First-principles data

We ran r²SCAN on a neutral Te-on-Sb antisite in GeSb2Te4 (space group R-3m) (28-atom cell) and found that its mean outward shift of the defect site's first shell of neighbours is 0.047 Å and its largest shift of a host atom is 0.178 Å.
When a neutral tin-site vacancy (VSn) in SnCdO₃ (space group C2/m) (30-atom cell) is calculated with PBEsol, the mean outward shift of the defect site's first shell of neighbours is 0.071 Å and the largest shift of a host atom is 0.578 Å.
We ran PBE on a neutral silicon-site vacancy (VSi) (site 5 of 5) in SnSi₅C₆ (space group P3m1) (36-atom cell) and found that its mean outward shift of the defect site's first shell of neighbours is 0.258 Å and its largest shift of a host atom is 0.287 Å.
When a neutral carbon-on-silicon antisite defect (CSi) (site 1 of 3) in SiC (space group Imm2) (30-atom cell) is calculated with PBE, the mean outward shift of the defect site's first shell of neighbours is -0.165 Å and the largest shift of a host atom is 0.426 Å.
We ran LDA on a neutral vanadium-site vacancy (v_V) in VPb₂AlO₆ (space group Amm2) (40-atom cell) and found that its mean outward shift of the defect site's first shell of neighbours is 0.281 Å and its largest shift of a host atom is 0.783 Å.
When a neutral selenium-site vacancy (VSe) (site 6 of 6) in Sb₄S₃Se₃ (space group Pm) (40-atom cell) is calculated with PBE+D3(BJ), the mean outward shift of the defect site's first shell of neighbours is -0.256 Å and the largest shift of a host atom is 0.266 Å.
When a neutral oxygen-site vacancy (VO) (next to 2 Ta) in NbTaK₂O₆ (space group P4/mmm) (40-atom cell) is calculated with PBEsol, the mean outward shift of the defect site's first shell of neighbours is 0.079 Å and the largest shift of a host atom is 0.117 Å.
When a neutral tantalum-site vacancy (VTa) in MoTaS₂Se₂ (space group P6̄m2) (24-atom cell) is calculated with PBE+D3(BJ), the mean outward shift of the defect site's first shell of neighbours is 0.042 Å and the largest shift of a host atom is 0.077 Å.
We ran PBEsol on a neutral oxygen-site vacancy (VO) (site 1 of 3) in Zn₃Mg₂O₅ (space group Imm2) (30-atom cell) and found that its mean outward shift of the defect site's first shell of neighbours is -0.096 Å and its largest shift of a host atom is 0.250 Å.
When a neutral Al-on-In antisite (site 3 of 3) in ScIn3Al2N6 (space group Cm) (36-atom cell) is calculated with PBEsol, the mean outward shift of the defect site's first shell of neighbours is -0.208 Å and the largest shift of a host atom is 0.216 Å.
We ran PBE on a neutral silicon-site vacancy (VSi) (site 2 of 2) in SnSi₂C₃ (space group P3m1) (24-atom cell) and found that its mean outward shift of the defect site's first shell of neighbours is 0.319 Å and its largest shift of a host atom is 0.377 Å.
We ran PBEsol on a neutral gallium-site vacancy (VGa) (site 2 of 3) in AlGaN₂ (space group Cm) (24-atom cell) and found that its mean outward shift of the defect site's first shell of neighbours is 0.187 Å and its largest shift of a host atom is 0.243 Å.
When a neutral antimony-site vacancy (VSb) in AlIn₂SbAs₂ (space group P3m1) (24-atom cell) is calculated with PBEsol, the mean outward shift of the defect site's first shell of neighbours is -0.242 Å and the largest shift of a host atom is 0.516 Å.
We ran PBEsol on a neutral cadmium-site vacancy (VCd) in CdTe (space group P3m1) (36-atom cell) and found that its mean outward shift of the defect site's first shell of neighbours is -0.276 Å and its largest shift of a host atom is 0.312 Å.
When a neutral fluorine-site vacancy (VF) in Cu₂NF (space group P4̄m2) (32-atom cell) is calculated with PBE, the mean outward shift of the defect site's first shell of neighbours is -0.061 Å and the largest shift of a host atom is 0.213 Å.
We ran PBEsol on a neutral beryllium-on-germanium antisite defect (BeGe) in BeGePAs (space group R3m) (28-atom cell) and found that its mean outward shift of the defect site's first shell of neighbours is -0.164 Å and its largest shift of a host atom is 0.228 Å.